Crystal; Space group; System; Method; Remark; Result
Si(111), with one H on each top Si atom; -; band of the Si-H stretch of SiH bonded to three Si (one mode per cell) at the reacting site before the step Si-H* + HfCl4 → Si-HfCl3* + HCl, 1.2 nm² cell; PBEsol; -; harmonic frequency ω 2086 cm⁻¹
ordered Hf0.5Zr0.5O2; Pc, monoclinic; H_i–Ta_Hf, polar orthorhombic phase, Hf and Zr in alternate (001) planes, charge -2, C1 symmetry, local vibrational mode: the 3rd highest of 3; HSE06 at r2SCAN's lattice; -; harmonic frequency ω 856 cm⁻¹
monoclinic ZrO2; P21/c; La on Zr's site next to interstitial H, charge 0, C1 symmetry, local vibrational mode: the highest of 2, mainly a stretch of O-H; r²SCAN; "the structure may be metastable in r2SCAN; rough, as the stretch pulls hard on its neighbours"; "harmonic frequency ω 3391 cm⁻¹; wavenumber ν̃ in the harmonic approximation for ²H on the defect's H site 2466 cm⁻¹; harmonic vibrational frequency with ¹⁸O substituted for ¹⁶O at an O site 0.98 Å from the defect H atom 3380 cm⁻¹"
α-cristobalite SiO2(101) with 2.4 OSiMe3 and 2.4 OH per nm²; -; "band of the bend of OH bonded to Si (mixed with the rock of CH3 bonded to Si; Si-O stretch of OH bonded to Si; 2 modes per cell), 1.6 nm² cell"; rev-vdW-DF2; "such values missed their lab check in r2SCAN+rVV10; one of several forms of this termination; less sure, as it couples to atoms that were held"; ω_harm (intensity-weighted mean) 829 cm⁻¹
gaseous ZnH2; -; name: zinc dihydride; ωB97X-D3(BJ); -; "harmonic vibrational frequency of mode 1 of 4 (ascending order) 656 cm⁻¹; harmonic vibrational frequency of mode 2 of 4 (ascending order) 656 cm⁻¹; harmonic vibrational frequency of mode 3 of 4 (ascending order) 1921 cm⁻¹; harmonic vibrational frequency of mode 4 of 4 (ascending order) 1934 cm⁻¹"
C; Fd-3m, cubic; H_i–As_C, charge 0, C3v symmetry, local vibrational mode: the 2nd highest of 2, 2-fold degenerate; PBEsol at r2SCAN's lattice; -; harmonic frequency ω 1836 cm⁻¹
hydroxylated MgO(111), with 13.1 bridging OH per nm²; -; "band of the Mo-O stretch of O bonded to three Mg and Mo (mixed with the skeletal bend at Mg bonded to six O; one mode per cell) at the reacting site after the step O-H* + MoO2Cl2 → O-MoO2Cl* + HCl, 0.9 nm² supercell"; PBEsol; "such values missed their lab check in r2SCAN+rVV10; the product may have lower forms"; harmonic frequency ω 746 cm⁻¹
4H-SiC; P63mc; Cl on C's site next to interstitial H, 4H polytype, charge 0, Cs symmetry, local vibrational mode: the 2nd highest of 3, a bend or wag of H across its bond to Si; r²SCAN; -; "harmonic frequency ω 1415 cm⁻¹; wavenumber ν̃ in the harmonic approximation for ²H on the defect's H site 1050 cm⁻¹"
β-Si3N4(0001) covered with NH2 (6.0 nm⁻²) and NH (6.0 nm⁻²); -; "gain peak (mostly the N-H stretch of hydrogen-bonded NH bonded to two Si; the lower in wavenumber of 2 such) in the infrared difference spectrum (after less before, reacting groups only, field normal to the surface, 20 cm-1 line width) of the step N-H* + SiMe3Cl → N-SiMe2Cl* + CH4, 1.5 nm² supercell"; r2SCAN+rVV10; "such values missed their lab check in r2SCAN+rVV10; the product may have lower forms"; harmonic frequency ω 3161 cm⁻¹
β-Ga2O3; C2/m, monoclinic; Si_Ga defect, charge +1, at a 4-fold site of Ga, Cs symmetry, local vibrational mode: the 2nd highest of 4; r²SCAN; its lab check passed, but had no case like this; "harmonic frequency ω 886 cm⁻¹; wavenumber ν̃ in the harmonic approximation (Si-30 replacing Si-28 on the defect's Si site) 874 cm⁻¹"
gaseous TeBr3⁻; -; singlet, anion of: tellurium tribromide; ωB97X-D3(BJ); -; "harmonic vibrational frequency of mode 1 of 6 (ascending order) 59 cm⁻¹; harmonic vibrational frequency of mode 2 of 6 (ascending order) 80 cm⁻¹; harmonic vibrational frequency of mode 3 of 6 (ascending order) 86 cm⁻¹; harmonic vibrational frequency of mode 4 of 6 (ascending order) 166 cm⁻¹; harmonic vibrational frequency of mode 5 of 6 (ascending order) 176 cm⁻¹; harmonic vibrational frequency of mode 6 of 6 (ascending order) 266 cm⁻¹"
clean AlAs(110); -; band of the As-H stretch of AsH bonded to three Al (one mode per cell) at the reacting site after the step AsH2C(CH3)3(g) → AsHC(CH3)3* + H* (at two bonded surface atoms (bare Al and bare As)), 1.4 nm² supercell; rev-vdW-DF2; the product may have lower forms; harmonic frequency ω 2091 cm⁻¹
rutile GeO2; P42/mnm; Ga on Ge's site next to interstitial H, charge 0, C1 symmetry, local vibrational mode: the highest of 3, mainly a stretch of O-H; RPBE at r2SCAN's lattice; -; harmonic frequency ω 3239 cm⁻¹
gaseous SiFBrI⁻; -; singlet, anion of: bromofluoroiodosilyl radical; ωB97X-D3(BJ); -; "harmonic vibrational frequency of mode 1 of 6 (ascending order) 81 cm⁻¹; harmonic vibrational frequency of mode 2 of 6 (ascending order) 160 cm⁻¹; harmonic vibrational frequency of mode 3 of 6 (ascending order) 202 cm⁻¹; harmonic vibrational frequency of mode 4 of 6 (ascending order) 302 cm⁻¹; harmonic vibrational frequency of mode 5 of 6 (ascending order) 353 cm⁻¹; harmonic vibrational frequency of mode 6 of 6 (ascending order) 756 cm⁻¹"
hydrogen-terminated Si0.5Ge0.5(100) (2×1 reconstruction, one hydrogen atom at each end of every dimer); -; band of the bend of GeH bonded to three Si (2 modes per cell), 1.2 nm² supercell; PBEsol; one random arrangement of the alloy; ω_harm (intensity-weighted mean) 542 cm⁻¹
bare ruthenium (0001) substrate; -; "band of the umbrella of CH3 bonded to N (mixed with the antisymmetric deformation of CH3 bonded to N; 2 modes per cell) at the reacting site before the step NMe2* + H* → HNMe2 (earlier: HNMe2 dissociates at a bond to H), 1.0 nm² supercell"; r2SCAN+rVV10; such values missed their lab check in r2SCAN+rVV10; "ω_harm (intensity-weighted mean) 1444 cm⁻¹; harmonic freq. (deuterated, H → D) 1058 cm⁻¹"
Ge; -; F_i defect, at the measured lattice, charge +1, C2 symmetry, local vibrational mode: the only one, an asymmetric Ge-F-Ge stretch; HSE06; -; harmonic vibrational frequency (64-site supercell, single k-point) 521 cm⁻¹
gaseous Mo(NH2)⁺; -; quintet, cation of: amidomolybdenum; ωB97X-D3(BJ); -; "harmonic vibrational frequency of mode 1 of 6 (ascending order) 629 cm⁻¹; harmonic vibrational frequency of mode 2 of 6 (ascending order) 709 cm⁻¹; harmonic vibrational frequency of mode 3 of 6 (ascending order) 712 cm⁻¹; harmonic vibrational frequency of mode 4 of 6 (ascending order) 1561 cm⁻¹; harmonic vibrational frequency of mode 5 of 6 (ascending order) 3488 cm⁻¹; harmonic vibrational frequency of mode 6 of 6 (ascending order) 3578 cm⁻¹"
GaN; -; H_i–Mg_Ga, charge 0, Cs symmetry, local vibrational mode: the 2nd highest of 4, a bend or wag of H across its bond to N; HSE06 at r2SCAN's lattice; -; harmonic frequency ω 1025 cm⁻¹
bixbyite In2O3; -; H_i–C_O, charge +1, C1 symmetry, local vibrational mode: the 3rd highest of 6, a bend or wag of H across its bond to C; PBEsol at r2SCAN's lattice; -; harmonic frequency ω 902 cm⁻¹
α-Al2O3; R-3c, rhombohedral; H_i–La_Al, charge +1, C1 symmetry, local vibrational mode: the 2nd highest of 2, a bend or wag of H across its bond to O; r²SCAN; -; harmonic frequency ω 1216 cm⁻¹
gaseous Ir(O)H2⁺; -; triplet, cation of: dihydridooxoiridium; ωB97X-D3(BJ); -; "harmonic vibrational frequency of mode 1 of 6 (ascending order) 667 cm⁻¹; harmonic vibrational frequency of mode 2 of 6 (ascending order) 710 cm⁻¹; harmonic vibrational frequency of mode 3 of 6 (ascending order) 803 cm⁻¹; harmonic vibrational frequency of mode 4 of 6 (ascending order) 997 cm⁻¹; harmonic vibrational frequency of mode 5 of 6 (ascending order) 2427 cm⁻¹; harmonic vibrational frequency of mode 6 of 6 (ascending order) 2450 cm⁻¹"
InGaZnO4; P2/m, monoclinic; Si_Ga–N_O, Ga and Zn ordered in rows, charge +2, C1 symmetry, local vibrational mode: the 2nd highest of 3; HSE06 at r2SCAN's lattice; its lab check passed, but had no case like this; harmonic frequency ω 899 cm⁻¹
AlN(10-10) surface with each top-layer Al capped by one NH2 and each top-layer N by one H; -; band of the scissor of NH2 bonded to Al (6 modes per cell) at the reacting site before the step N-H* + HfCl4 → N-HfCl3* + HCl, 0.9 nm² supercell; HSE06-D3(BJ); -; ω_harm (intensity-weighted mean) 1568 cm⁻¹
monoclinic HfO2; P2_1/c, monoclinic; N_i–Sn_Hf, charge +1, C1 symmetry, local vibrational mode: the only one; HSE06 at r2SCAN's lattice; its lab check passed, but had no case like this; harmonic frequency ω 960 cm⁻¹
gaseous ZrFCl2⁻; -; singlet, anion of: dichlorofluorozirconium; ωB97X-D3(BJ); a ground state's spin is unsure; "harmonic vibrational frequency of mode 1 of 6 (ascending order) 73 cm⁻¹; harmonic vibrational frequency of mode 2 of 6 (ascending order) 92 cm⁻¹; harmonic vibrational frequency of mode 3 of 6 (ascending order) 126 cm⁻¹; harmonic vibrational frequency of mode 4 of 6 (ascending order) 320 cm⁻¹; harmonic vibrational frequency of mode 5 of 6 (ascending order) 366 cm⁻¹; harmonic vibrational frequency of mode 6 of 6 (ascending order) 604 cm⁻¹"
gaseous TaH2; -; name: tantalum dihydride; ωB97X-D3(BJ); a ground state's spin is unsure; "harmonic vibrational frequency of mode 1 of 3 (ascending order) 596 cm⁻¹; harmonic vibrational frequency of mode 2 of 3 (ascending order) 1773 cm⁻¹; harmonic vibrational frequency of mode 3 of 3 (ascending order) 1797 cm⁻¹"
gaseous TaFCl⁻; -; triplet, anion of: chlorofluorotantalum; ωB97X-D3(BJ); a ground state's spin is unsure; "harmonic vibrational frequency of mode 1 of 4 (ascending order) 69 cm⁻¹; harmonic vibrational frequency of mode 2 of 4 (ascending order) 72 cm⁻¹; harmonic vibrational frequency of mode 3 of 4 (ascending order) 324 cm⁻¹; harmonic vibrational frequency of mode 4 of 4 (ascending order) 599 cm⁻¹"
gaseous RuO3; -; name: ruthenium trioxide; ωB97X-D3(BJ); -; "harmonic vibrational frequency of mode 1 of 6 (ascending order) 136 cm⁻¹; harmonic vibrational frequency of mode 2 of 6 (ascending order) 327 cm⁻¹; harmonic vibrational frequency of mode 3 of 6 (ascending order) 329 cm⁻¹; harmonic vibrational frequency of mode 4 of 6 (ascending order) 1026 cm⁻¹; harmonic vibrational frequency of mode 5 of 6 (ascending order) 1026 cm⁻¹; harmonic vibrational frequency of mode 6 of 6 (ascending order) 1057 cm⁻¹"
gaseous CHFCl⁺; -; singlet, cation of: chlorofluoromethyl radical; ωB97X-D3(BJ); -; "harmonic vibrational frequency of mode 1 of 6 (ascending order) 495 cm⁻¹; harmonic vibrational frequency of mode 2 of 6 (ascending order) 1006 cm⁻¹; harmonic vibrational frequency of mode 3 of 6 (ascending order) 1012 cm⁻¹; harmonic vibrational frequency of mode 4 of 6 (ascending order) 1343 cm⁻¹; harmonic vibrational frequency of mode 5 of 6 (ascending order) 1499 cm⁻¹; harmonic vibrational frequency of mode 6 of 6 (ascending order) 3162 cm⁻¹"
ZnO; -; H_i–Va_O, charge +1, C3v symmetry, local vibrational mode: the 2nd highest of 2; PBEsol at r2SCAN's lattice; the H fills the vacancy; harmonic vibrational frequency (72-site supercell, single k-point) 678 cm⁻¹